Simulation summary

β-gallia in C2/m, Ca–Be complex (Ca_Ga–Be_Ga)
functional: HSE
remark: the host may rearrange around Be_Ga–Ca_Ga(+1)
donor level (0/+) above E_v: 0.55 eV
donor ionization energy (0/+): 3.63 eV

monoclinic C8H8Cu2N8 in P21/c, (010) surface plane, H-terminated, with H beneath, from the bulk band edges
functional: HSE
electron affinity: 0.22 eV